Calculated properties

Compound & Case & Functional & Remark & Thermodynamic energy threshold E_thr at 0 K [eV] \\
\hline
gas-phase ion-pair formation e⁻ + BCl2(iPr-amd) → BCl2⁻ + iPr-amd⁺ (rearranged) + e⁻ & iPr-amd: N,N'-diisopropylacetamidinato & r2SCAN-D4//ωB97X-D3(BJ) & not checked against measurements & 9.59 \\
gas-phase ion-pair formation e⁻ + GeCl3(SMe) → GeCl3⁻ + SMe⁺ (rearranged) + e⁻ & - & ωB97M-V//ωB97X-D3(BJ) & not checked against measurements & 7.01 \\
the gas-phase dissociative ionization e⁻ + WCl5(NHtBu) → WCl4(NHtBu) + Cl⁺ + 2 e⁻ & - & r2SCAN-D4//ωB97X-D3(BJ) & not checked against measurements & 15.28 \\
gas-phase ion-pair formation e⁻ + Co(CO)2(NO)(NMe3) → Co(CO)2(NMe3)⁺ + NO⁻ + e⁻ & - & PBE0-D3(BJ)//ωB97X-D3(BJ) & not checked against measurements & 7.52 \\
the gas-phase dissociative ionization e⁻ + BCl3(PMe3) → BCl3⁺ + PMe3 + 2 e⁻ & - & CCSD(T)//ωB97X-D3(BJ) & not checked against measurements & 12.81 \\
the gas-phase dissociative ionization e⁻ + Ni(MeCp)F → Ni(MeCp)⁺ + F + 2 e⁻ & - & CCSD(T)//ωB97X-D3(BJ) & not checked against measurements; a ground state's spin is unsure & 12.02 \\
the gas-phase dissociative electron attachment e⁻ + MnCp(CO)(NCMe) → MnCp(CO)⁻ + MeCN & NCMe: acetonitrile & B2GP-PLYP-D3(BJ)//ωB97X-D3(BJ) & not checked against measurements; a ground state's spin is unsure; spin-contaminated & 0.14 \\
the gas-phase dissociative ionization e⁻ + Pt(CO)2(NCMe) → Pt(CO)2⁺ + MeCN + 2 e⁻ & NCMe: acetonitrile & ωB97M-V//ωB97X-D3(BJ) & not checked against measurements & 9.14 \\
gas-phase ion-pair formation e⁻ + Y(OEt)3 → Y(OEt)2⁺ + OEt⁻ + e⁻ & - & r2SCAN-D4//ωB97X-D3(BJ) & not checked against measurements & 8.30 \\
gas-phase ion-pair formation e⁻ + PMe2(tBu) → PMe2⁻ + tBu⁺ + e⁻ & - & ωB97M-V//ωB97X-D3(BJ) & not checked against measurements & 8.83 \\
the gas-phase dissociative ionization e⁻ + FeCpEt(CO)2 → FeCpEt(CO)⁺ + CO + 2 e⁻ & - & r2SCAN-D4//ωB97X-D3(BJ) & not checked against measurements & 8.44 \\
gas-phase dissociative electron attachment e⁻ + YEt2(NH2) → YEt2⁻ (rearranged) + NH2 & - & ωB97M-V//ωB97X-D3(BJ) & not checked against measurements & 3.55 \\
gas-phase dissociative ionization e⁻ + PdH(hfac) → PdH⁺ + hfac + 2 e⁻ & hfac: hexafluoroacetylacetonato & r2SCAN-D4//ωB97X-D3(BJ) & not checked against measurements & 11.90 \\
Nb(i-C3H7)Cl4(g) + e⁻ → NbCl4(g) + i-C3H7⁻(g) & - & PBE0-D3(BJ)//ωB97X-D3(BJ) & not checked against measurements & 1.76 \\
the gas-phase dissociative electron attachment e⁻ + MnCp(CO)(N2) → Mn(CO)(N2)⁻ + Cp & - & r2SCAN-D4//ωB97X-D3(BJ) & not checked against measurements; a ground state's spin is unsure & 2.77 \\
the gas-phase dissociative electron attachment e⁻ + Ti(NMe2)3(O2CH) → Ti(NMe2)3⁻ + O2CH & - & PBE0-D3(BJ)//ωB97X-D3(BJ) & not checked against measurements; a ground state's spin is unsure & 4.71 \\